Simulation summary

| formula | symmetry | theory | longitudinal sound speed of a polycrystal [km/s] | shear sound speed of a polycrystal [km/s] | Debye temperature from the elastic constants [K] | experiment |
|---|---|---|---|---|---|---|
| Ca16N8BrF7 | P-1 | r2SCAN, from the elastic constants | 6.35 | 3.68 | 475 | - |
| strontium gallate | P21/c | r2SCAN, from the elastic constants | 5.26 | 2.80 | 382 | - |
| Sc5Si4 | Pnma | r2SCAN, from the elastic constants | 7.19 | 4.17 | 515 | - |
| stannite Cu2HgSnSe4 | - | r2SCAN+rVV10, from the elastic constants | 3.74 | 1.79 | 204 | - |
| Zr15WO32 | I-42m | r2SCAN, from the elastic constants | 6.65 | 3.39 | 473 | - |
| ordered ScTe0.75Se0.25 | Cmmm | r2SCAN+rVV10, from the elastic constants | 4.63 | 2.48 | 275 | - |
| iron diboride | Pnma | r2SCAN, from the elastic constants | 10.50 | 6.49 | 1108 | - |
| Ba7SrCu16O16 | I-42m | r2SCAN, from the elastic constants | 4.26 | 1.98 | 259 | - |
| D88 pentatitanium trisilicide | - | r2SCAN, from the elastic constants | 8.06 | 4.84 | 641 | Debye temperature 506 K |
| Sc3AlO6 | R-3 | r2SCAN, from the elastic constants | 9.07 | 4.94 | 734 | - |
| BiAsTeSe2 | R3m | r2SCAN+rVV10, from the elastic constants | 3.09 | 1.81 | 189 | - |
| MnP-type rhodium silicide | - | r2SCAN, from the elastic constants | 6.65 | 3.63 | 500 | - |
| Y16Mo15O48Te | P-1 | r2SCAN+U, from the elastic constants | 6.49 | 3.24 | 465 | - |
| ScWO4 | Cmmm | r2SCAN+U, from the elastic constants | 7.14 | 3.83 | 547 | - |
| KScO2 | R-3m | r2SCAN+rVV10, from the elastic constants | 7.64 | 4.49 | 617 | - |
| Y4ZrN5 | Immm | r2SCAN, from the elastic constants | 7.80 | 4.77 | 650 | - |
| Ba16Sc7TiMo8O48 | Fmm2 | r2SCAN+U, from the elastic constants | 6.72 | 3.88 | 536 | - |
| KLuGe2O6 | C2/c | r2SCAN+rVV10, from the elastic constants | 5.36 | 2.97 | 407 | - |
| InMo3Te3 | P63/m | r2SCAN+rVV10, from the elastic constants | 3.22 | 1.86 | 196 | - |
| Ba3Sn2 | P43212 | r2SCAN+rVV10, from the elastic constants | 3.09 | 1.78 | 172 | - |
| lead sesquioxide | P21/c | r2SCAN+rVV10, from the elastic constants | 3.71 | 1.97 | 262 | - |
| GeAs2Se4 | R-3m | r2SCAN+rVV10, from the elastic constants | 3.84 | 2.28 | 257 | - |
| TiAl2Si | I-4m2 | r2SCAN, from the elastic constants | 8.47 | 5.29 | 707 | - |